Computed values

When TlFeSiO4 in P213 is calculated with PBE+U, the formation energy is -2.21 eV per atom. We ran DFT-r2SCAN on Ta₂MoCN₂ in Amm2 (under +2.4% shear between [001] and [100]) and found that its computed band gap is 0.00 eV. We ran GW (G₀W₀@PBE) on cubic cadmium sulphide in F4̄3m (+3% equibiaxial strain in (001)) and found that its computed band gap is 1.61 eV. As measured, unstrained CdS (sphalerite, F-43m) has a band gap of 2.42 eV (298 K). When ordered Sn₀.₅Ge₀.₅Te in Fd3̄m is calculated with DFT (LDA), the formation energy is -0.18 eV per atom.